With r2SCAN, we obtain for the Ni-Au-Ga compound Ni4AuGa [C2/m] a DOS at EF with SOC of 0.96 per eV per atom.